Computed values

HSE gives As substituting for Zn in ZnO [F-43m] (1 in 16) (remark: doubtful: it includes the strain energy of another functional's geometry) a substitution energy of 4.05 eV.
r2SCAN+SOC predicts that As substituting for Ge (next to 4 Si) in Sn3Ge2Si7 [Cm] (1 in 6) has a near-Fermi-level density of states (DOS, window half-width ≈ 0.4 eV) of 0.186 states/eV per atom.
HSE predicts that the (110) face of Mg<sub>5</sub>HfAg<sub>4</sub> [P4/mmm] (6.7 Å thick film) has a near-Fermi-level density of states (DOS, window half-width ≈ 0.2 eV) of 0.430 states/eV per atom.
rVV10 gives Hf<sub>3</sub>TaS<sub>2</sub>Te<sub>6</sub> [P2/m] a bulk modulus B of 30 GPa.
HISS predicts that the (100) face of Pd<sub>3</sub>Zn<sub>2</sub>O<sub>8</sub> [C2/m] (9.4 Å thick film) (remark: doubtful: it includes the strain energy of another functional's geometry) has a surface energy σ of 0.36 J m⁻².
BEEF-vdW gives Sc<sub>2</sub>ZrIr<sub>9</sub> [P4/mmm] a near-Fermi-level density of states (DOS, window half-width ≈ 0.4 eV) of 0.891 states/eV per atom.
HLE17 gives the (001) face of Ir<sub>2</sub>Pt [Cmcm] (9.6 Å thick film) a near-Fermi-level density of states (DOS, window half-width ≈ 0.2 eV) of 1.585 states/eV per atom.
MS1 gives the (010) face of GaAlNSb [Cc] (3.7 Å thick film) (remark: doubtful: it includes the strain energy of another functional's geometry) a surface energy σ of 0.25 J m⁻².